First-principles data

formula & space group & case & theory & result \\
\hline
Ba2(CN2)Br2 & C2/m & temperature: 300 & Boltzmann equation in PET-OMAD, on a structure that the potential relaxed and DFT didn't & wave-like tunneling fraction of κL at 300 K from the Boltzmann transport equation with a machine learning potential 6 %; 4ph share of the total scattering rate of heat-carrying phonons at 300 K (phonon BTE with an ML potential) 17 %; phonon mean-free-path at a normalised accumulated thermal conductivity of 0.5 at 300 K (Peierls–Boltzmann equation, ML interatomic potential) 15.4 nm \\
trigonal CuZn3RhO5 & P3m1 & temperature: 300 & Boltzmann equation in PET-MAD, on a structure that the potential relaxed and DFT didn't & wave-like tunneling fraction of κL at 300 K from the Boltzmann transport equation with a machine learning potential 1 %; 4ph share of the total scattering rate of heat-carrying phonons at 300 K (phonon BTE with an ML potential) 10 %; phonon mean-free-path at a normalised accumulated thermal conductivity of 0.5 at 300 K (Peierls–Boltzmann equation, ML interatomic potential) 59.8 nm \\
SrCu2O4 & Fmmm & temperature: 300 & Boltzmann equation in PET-MAD, on a structure that the potential relaxed and DFT didn't & wave-like tunneling fraction of κL at 300 K from the Boltzmann transport equation with a machine learning potential 2 %; 4ph share of the total scattering rate of heat-carrying phonons at 300 K (phonon BTE with an ML potential) 10 %; phonon mean-free-path at a normalised accumulated thermal conductivity of 0.5 at 300 K (Peierls–Boltzmann equation, ML interatomic potential) 22.9 nm \\
cubic AgCu3TiS4 & P-43m & temperature: 300 & Boltzmann equation in PET-MAD, on a structure that the potential relaxed and DFT didn't & wave-like tunneling fraction of κL at 300 K from the Boltzmann transport equation with a machine learning potential 16 %; 4ph share of the total scattering rate of heat-carrying phonons at 300 K (phonon BTE with an ML potential) 26 %; phonon mean-free-path at a normalised accumulated thermal conductivity of 0.5 at 300 K (Peierls–Boltzmann equation, ML interatomic potential) 9.5 nm; a-axis lattice thermal conductivity at 300 K (BTE, machine-learned potential) 0.89 W/(m K); bb component of the lattice thermal conductivity tensor at 300 K (BTE with MLIP force constants) 0.89 W/(m K); lattice thermal conductivity κL in the c direction at 300 K from the phonon BTE with a machine learning interatomic potential 0.89 W/(m K) \\
rhombohedral CuGaO2 & R-3m & temperature: 300 & Boltzmann equation in PET-MAD, on a structure that the potential relaxed and DFT didn't & wave-like tunneling fraction of κL at 300 K from the Boltzmann transport equation with a machine learning potential 1 %; 4ph share of the total scattering rate of heat-carrying phonons at 300 K (phonon BTE with an ML potential) 15 %; phonon mean-free-path at a normalised accumulated thermal conductivity of 0.5 at 300 K (Peierls–Boltzmann equation, ML interatomic potential) 93.4 nm \\
rhombohedral KIrS2 & R-3m & temperature: 300 & Boltzmann equation in PET-MAD, on a structure that the potential relaxed and DFT didn't & wave-like tunneling fraction of κL at 300 K from the Boltzmann transport equation with a machine learning potential 0.0 %; 4ph share of the total scattering rate of heat-carrying phonons at 300 K (phonon BTE with an ML potential) 18 %; phonon mean-free-path at a normalised accumulated thermal conductivity of 0.5 at 300 K (Peierls–Boltzmann equation, ML interatomic potential) 74.9 nm \\
monoclinic Cs3K2ThP3 & C2/m & temperature: 300 & Boltzmann equation in PET-MAD, on a structure that the potential relaxed and DFT didn't & wave-like tunneling fraction of κL at 300 K from the Boltzmann transport equation with a machine learning potential 29 %; 4ph share of the total scattering rate of heat-carrying phonons at 300 K (phonon BTE with an ML potential) 16 %; phonon mean-free-path at a normalised accumulated thermal conductivity of 0.5 at 300 K (Peierls–Boltzmann equation, ML interatomic potential) 4.4 nm \\
PbCl2-type BaBrCl & Pnma & temperature: 300 & Boltzmann equation in PET-MAD, on a structure that the potential relaxed and DFT didn't & wave-like tunneling fraction of κL at 300 K from the Boltzmann transport equation with a machine learning potential 12 %; 4ph share of the total scattering rate of heat-carrying phonons at 300 K (phonon BTE with an ML potential) 18 %; phonon mean-free-path at a normalised accumulated thermal conductivity of 0.5 at 300 K (Peierls–Boltzmann equation, ML interatomic potential) 8.8 nm \\
orthorhombic BaGa2Te4 & Cccm & temperature: 300 & Boltzmann equation in PET-MAD, on a structure that the potential relaxed and DFT didn't & wave-like tunneling fraction of κL at 300 K from the Boltzmann transport equation with a machine learning potential 5 %; 4ph share of the total scattering rate of heat-carrying phonons at 300 K (phonon BTE with an ML potential) 8 %; phonon mean-free-path at a normalised accumulated thermal conductivity of 0.5 at 300 K (Peierls–Boltzmann equation, ML interatomic potential) 22.2 nm \\
orthorhombic RbGaOBr2 & Pbcm & temperature: 300 & Boltzmann equation in PET-MAD, on a structure that the potential relaxed and DFT didn't & wave-like tunneling fraction of κL at 300 K from the Boltzmann transport equation with a machine learning potential 17 %; 4ph share of the total scattering rate of heat-carrying phonons at 300 K (phonon BTE with an ML potential) 17 %; phonon mean-free-path at a normalised accumulated thermal conductivity of 0.5 at 300 K (Peierls–Boltzmann equation, ML interatomic potential) 4.0 nm \\
monoclinic RuAsTe & P21/c & temperature: 300 & Boltzmann equation in PET-MAD, on a structure that the potential relaxed and DFT didn't & wave-like tunneling fraction of κL at 300 K from the Boltzmann transport equation with a machine learning potential 1 %; 4ph share of the total scattering rate of heat-carrying phonons at 300 K (phonon BTE with an ML potential) 4 %; phonon mean-free-path at a normalised accumulated thermal conductivity of 0.5 at 300 K (Peierls–Boltzmann equation, ML interatomic potential) 77.4 nm \\
CaCd2Sb2 & P-3m1 & temperature: 300, grain: 50 & Boltzmann equation in PET-MAD, on a structure that the potential relaxed and DFT didn't & wave-like tunneling fraction of κL at 300 K from the Boltzmann transport equation with a machine learning potential 9 %; 4ph share of the total scattering rate of heat-carrying phonons at 300 K (phonon BTE with an ML potential) 11 %; phonon mean-free-path at a normalised accumulated thermal conductivity of 0.5 at 300 K (Peierls–Boltzmann equation, ML interatomic potential) 27.7 nm; average lattice thermal conductivity at 300 K for a grain size of 50 nm (BTE, machine-learning potential) 1.01 W/(m K) \\
rhombohedral Li8SnO6 & R-3 & temperature: 300 & Boltzmann equation in PET-MAD, on a structure that the potential relaxed and DFT didn't & wave-like tunneling fraction of κL at 300 K from the Boltzmann transport equation with a machine learning potential 19 %; 4ph share of the total scattering rate of heat-carrying phonons at 300 K (phonon BTE with an ML potential) 13 %; phonon mean-free-path at a normalised accumulated thermal conductivity of 0.5 at 300 K (Peierls–Boltzmann equation, ML interatomic potential) 19.6 nm \\
orthorhombic BiRhO3 & Cmcm & temperature: 300 & Boltzmann equation in PET-MAD, on a structure that the potential relaxed and DFT didn't & wave-like tunneling fraction of κL at 300 K from the Boltzmann transport equation with a machine learning potential 1 %; 4ph share of the total scattering rate of heat-carrying phonons at 300 K (phonon BTE with an ML potential) 7 %; phonon mean-free-path at a normalised accumulated thermal conductivity of 0.5 at 300 K (Peierls–Boltzmann equation, ML interatomic potential) 30.0 nm \\
orthorhombic CaCl2 & Pnnm & temperature: 300 & Boltzmann equation in PET-MAD, on a structure that the potential relaxed and DFT didn't & wave-like tunneling fraction of κL at 300 K from the Boltzmann transport equation with a machine learning potential 13 %; 4ph share of the total scattering rate of heat-carrying phonons at 300 K (phonon BTE with an ML potential) 25 %; phonon mean-free-path at a normalised accumulated thermal conductivity of 0.5 at 300 K (Peierls–Boltzmann equation, ML interatomic potential) 3.1 nm \\
AgYTe2O6 & P21/c & temperature: 300 & Boltzmann equation in PET-MAD, on a structure that the potential relaxed and DFT didn't & wave-like tunneling fraction of κL at 300 K from the Boltzmann transport equation with a machine learning potential 41 %; 4ph share of the total scattering rate of heat-carrying phonons at 300 K (phonon BTE with an ML potential) 18 %; phonon mean-free-path at a normalised accumulated thermal conductivity of 0.5 at 300 K (Peierls–Boltzmann equation, ML interatomic potential) 1.2 nm \\
hexagonal CsBaBi & P63/mmc & temperature: 300 & Boltzmann equation in PET-MAD, on a structure that the potential relaxed and DFT didn't & wave-like tunneling fraction of κL at 300 K from the Boltzmann transport equation with a machine learning potential 6 %; 4ph share of the total scattering rate of heat-carrying phonons at 300 K (phonon BTE with an ML potential) 14 %; phonon mean-free-path at a normalised accumulated thermal conductivity of 0.5 at 300 K (Peierls–Boltzmann equation, ML interatomic potential) 12.3 nm \\
monoclinic PtO2 & C2/m & temperature: 300 & Boltzmann equation in PET-MAD, on a structure that the potential relaxed and DFT didn't & wave-like tunneling fraction of κL at 300 K from the Boltzmann transport equation with a machine learning potential 0.0 %; 4ph share of the total scattering rate of heat-carrying phonons at 300 K (phonon BTE with an ML potential) 3 %; phonon mean-free-path at a normalised accumulated thermal conductivity of 0.5 at 300 K (Peierls–Boltzmann equation, ML interatomic potential) 123.9 nm \\
tetragonal ordered PtSe0.25S0.75 & I-42m & temperature: 300 & Boltzmann equation in PET-MAD, on a structure that the potential relaxed and DFT didn't & wave-like tunneling fraction of κL at 300 K from the Boltzmann transport equation with a machine learning potential 0.0 %; 4ph share of the total scattering rate of heat-carrying phonons at 300 K (phonon BTE with an ML potential) 9 %; phonon mean-free-path at a normalised accumulated thermal conductivity of 0.5 at 300 K (Peierls–Boltzmann equation, ML interatomic potential) 182.0 nm \\
LuYSc2O6 & Pmn21 & temperature: 300 & Boltzmann equation in PET-MAD, on a structure that the potential relaxed and DFT didn't & wave-like tunneling fraction of κL at 300 K from the Boltzmann transport equation with a machine learning potential 20 %; 4ph share of the total scattering rate of heat-carrying phonons at 300 K (phonon BTE with an ML potential) 5 %; phonon mean-free-path at a normalised accumulated thermal conductivity of 0.5 at 300 K (Peierls–Boltzmann equation, ML interatomic potential) 14.6 nm \\
orthorhombic RbKPtBi2 & Cmcm & temperature: 300 & Boltzmann equation in PET-MAD, on a structure that the potential relaxed and DFT didn't & wave-like tunneling fraction of κL at 300 K from the Boltzmann transport equation with a machine learning potential 18 %; 4ph share of the total scattering rate of heat-carrying phonons at 300 K (phonon BTE with an ML potential) 24 %; phonon mean-free-path at a normalised accumulated thermal conductivity of 0.5 at 300 K (Peierls–Boltzmann equation, ML interatomic potential) 14.6 nm \\
tetragonal Ba3WO3N2 & I4cm & temperature: 300 & Boltzmann equation in PET-MAD, on a structure that the potential relaxed and DFT didn't & wave-like tunneling fraction of κL at 300 K from the Boltzmann transport equation with a machine learning potential 39 %; 4ph share of the total scattering rate of heat-carrying phonons at 300 K (phonon BTE with an ML potential) 21 %; phonon mean-free-path at a normalised accumulated thermal conductivity of 0.5 at 300 K (Peierls–Boltzmann equation, ML interatomic potential) 5.4 nm \\
RbSbTeO6 & P312 & temperature: 300 & Boltzmann equation in PET-MAD, on a structure that the potential relaxed and DFT didn't & wave-like tunneling fraction of κL at 300 K from the Boltzmann transport equation with a machine learning potential 3 %; 4ph share of the total scattering rate of heat-carrying phonons at 300 K (phonon BTE with an ML potential) 9 %; phonon mean-free-path at a normalised accumulated thermal conductivity of 0.5 at 300 K (Peierls–Boltzmann equation, ML interatomic potential) 17.5 nm \\
orthorhombic Li3Sr2Cu2N3 & Cmmm & temperature: 300 & Boltzmann equation in PET-MAD, on a structure that the potential relaxed and DFT didn't & wave-like tunneling fraction of κL at 300 K from the Boltzmann transport equation with a machine learning potential 3 %; 4ph share of the total scattering rate of heat-carrying phonons at 300 K (phonon BTE with an ML potential) 11 %; phonon mean-free-path at a normalised accumulated thermal conductivity of 0.5 at 300 K (Peierls–Boltzmann equation, ML interatomic potential) 17.8 nm \\